DFT results

r2SCAN + Landauer transport run on Al-doped Σ9 (221)[1-10] symmetric tilt grain boundary in fcc Ir, sitting substitutionally on Ir positions, solute excess counted as 4.51 solute atoms per nm² (remark: this method missed its lab check on pure metals' clean boundaries; may not be converged) finished: increase in resistance-area product over the clean boundary = 0.338 fΩ m², resistance–area product (RA) = 0.973 fΩ m², mean electron reflection probability = 65.5 %, conductance per area from the Landauer formula = 0.6739 ×10¹⁵ S/m²
LAK + Landauer transport run on interstitial F solute at the symmetric Σ5 (210) grain boundary with tilt axis [001] in CsCl-structure NiAl, areal solute density 1.36 atoms/nm² (remark: the same calculation in r2SCAN missed its lab check on pure metals' clean boundaries; may not be converged) finished: increase in resistance-area product over the clean boundary = 0.151 fΩ m², resistance–area product (RA) = 1.00 fΩ m², mean electron reflection probability = 50.4 %, conductance per area from the Landauer formula = 0.5028 ×10¹⁵ S/m²
PBEsol + Landauer transport run on interstitial O at the asymmetric 61.9° grain boundary (1 -5 5)/(-7 -1 1) (Σ17) in bcc Mo, site ranked 57 of 60 from the most stable by a learned potential, 0.71 solute atoms per nm² (remark: the same calculation in r2SCAN missed its lab check on pure metals' clean boundaries) finished: increase in resistance-area product over the clean boundary = 0.046 fΩ m², resistance–area product (RA) = 0.944 fΩ m², mean electron reflectance with the (1 -5 5) grain as the incident side = 52.8 %, mean electron reflectance with the (-7 -1 1) grain as the incident side = 55.2 %, conductance per area from the Landauer formula = 0.5719 ×10¹⁵ S/m²
PBEsol + Landauer transport run on hcp Ru asymmetric 86° GB (8 -9 1 5)/(4 -3 -1 -15) with interstitial C, MLIP stability rank 26/84 (rank 1 most stable), solute coverage 0.97 atoms/nm² (remark: the same calculation in r2SCAN missed its lab check on pure metals' clean boundaries) finished: increase in resistance-area product over the clean boundary = -0.012 fΩ m², resistance–area product (RA) = 0.804 fΩ m², mean electron reflectance with the (8 -9 1 5) grain as the incident side = 53.8 %, mean electron reflectance with the (4 -3 -1 -15) grain as the incident side = 59.7 %, conductance per area from the Landauer formula = 0.7060 ×10¹⁵ S/m²
PBEsol + Landauer transport run on CsCl-type RuAl Σ3 (111)[1-10] symmetric tilt boundary with interstitial O, areal solute density 3.24 atoms/nm² (remark: the same calculation in r2SCAN missed its lab check on pure metals' clean boundaries; may not be converged) finished: increase in resistance-area product over the clean boundary = -0.37 fΩ m², resistance–area product (RA) = 1.13 fΩ m², mean electron reflection probability = 61.0 %, conductance per area from the Landauer formula = 0.5399 ×10¹⁵ S/m²
r2SCAN + Landauer transport run on Al at the Σ3(111)[1-10] symmetric tilt CTB of fcc Cu, sitting substitutionally on Cu positions, solute excess counted as 6.02 solute atoms per nm² (remark: this method missed its lab check on pure metals' clean boundaries; the solute hardly binds there; the solute's site lies off the boundary plane; may not be converged) finished: increase in resistance-area product over the clean boundary = 0.0672 fΩ m², resistance–area product (RA) = 0.0923 fΩ m², mean electron reflection probability = 9.34 %, conductance per area from the Landauer formula = 1.012 ×10¹⁵ S/m²
r2SCAN + Landauer transport run on scandium impurity at the Σ5 (210)[001] symmetric tilt boundary in fcc rhodium, sitting substitutionally on Rh positions, solute excess counted as 1.24 solute atoms per nm² (remark: this method missed its lab check on pure metals' clean boundaries; may not be converged) finished: increase in resistance-area product over the clean boundary = 0.064 fΩ m², resistance–area product (RA) = 0.373 fΩ m², mean electron reflection probability = 46.8 %, conductance per area from the Landauer formula = 1.254 ×10¹⁵ S/m²
r2SCAN + Landauer transport run on Σ5 (310) symmetric tilt grain boundary about the [001] axis in L12 Al3Sc, with Mn substituting for Al, areal solute density 1.89 atoms/nm² (remark: this method missed its lab check on pure metals' clean boundaries; the functionals differ widely on the added resistance; what a magnetic solute adds depends strongly on the functional; may not be converged) finished: increase in resistance-area product over the clean boundary = 0.19 fΩ m², resistance–area product (RA) = 1.99 fΩ m², mean electron reflection probability = 53.5 %, conductance per area from the Landauer formula = 0.2692 ×10¹⁵ S/m²
PBEsol + Landauer transport run on titanium substituted for silicon at the (110) twin boundary in MnP-structured NiSi, areal solute density 1.47 atoms/nm² (remark: the same calculation in r2SCAN missed its lab check on pure metals' clean boundaries; may not be converged) finished: increase in resistance-area product over the clean boundary = 0.27 fΩ m², resistance–area product (RA) = 1.42 fΩ m², mean electron reflection probability = 46.7 %, conductance per area from the Landauer formula = 0.3286 ×10¹⁵ S/m²